Calculated properties

PBE0-D3(BJ) on r²SCAN+rVV10 geometries predicts that the reaction Si-O + HCl → Si-Cl + H-O of one molecule with one Si-O bond in low-k organosilicate glass (SiCOH) with a 2:3 CH3:Si ratio (Si27C18O45H54 supercell) (at one 1.62 Å bond picked as typical, with the attacked Si bonded to 4 O, and the leaving O to 2 Si at an angle of 145° to the bond) (remark: the glass is a bond-switching model) has a calculated Γ-point band gap of the cell before the molecule is introduced of 7.88 eV, a calculated band gap Eg of the simulation cell (Γ point, pre-reactive complex) of 7.77 eV, a calculated zone-center band gap of the transition-state supercell of 7.50 eV and a calculated cell bandgap at the Γ point after the reaction of 7.91 eV.